DFT results

DFT-r2SCAN predicts that Cr5B3 (No. 140) ((001) biaxial strain, ε = +0.75%) has a strain perpendicular to the (001) plane of -0.464 %.
DFT-r2SCAN predicts that TaPt6Sn (No. 123) ((001) biaxial strain, ε = -3%) has a strain perpendicular to the (001) plane of 3.490 %.
r2SCAN+rVV10 gives Mg2CdGeS4 (No. 8) ((001) biaxial strain, ε = +3%) a strain perpendicular to the (001) plane of -1.605 %.
DFT-r2SCAN gives Ag4WO5 (No. 87) ((001) biaxial strain, ε = -1%) a strain perpendicular to the (001) plane of 0.461 %.
DFT-r2SCAN gives YScSe (P4/nmm) (+0.8% biaxial strain in the (001) plane) a strain perpendicular to the (001) plane of -0.465 %.
DFT-PBEsol gives Co5Al4 (No. 139) ((001) biaxial strain, ε = -1.5%) a strain perpendicular to the (001) plane of 1.569 %.
DFT-HSE06 gives BaCa2GaO4F (No. 140) ((001) biaxial strain, ε = -2%) a strain perpendicular to the (001) plane of 0.998 %.
DFT-HSE06 predicts that ZrTiGe2O8 (No. 82) ((001) biaxial strain, ε = -1.2%) has a strain perpendicular to the (001) plane of 1.246 %.
DFT-r2SCAN gives W4Ni (No. 87) ((001) biaxial strain, ε = -1%) a strain perpendicular to the (001) plane of 1.221 %.
DFT-r2SCAN predicts that Ta5Nb3 (P4/mmm) (+0.75% biaxial strain in the (001) plane) has a strain perpendicular to the (001) plane of -0.794 %.
DFT-r2SCAN gives sodium zinc antimonide (NaZnSb) (No. 129) ((001) biaxial strain, ε = -1.5%) a strain perpendicular to the (001) plane of 1.215 %.
DFT-r2SCAN predicts that InSc4N5 (No. 87) ((001) biaxial strain, ε = +0.75%) has a strain perpendicular to the (001) plane of -0.487 %.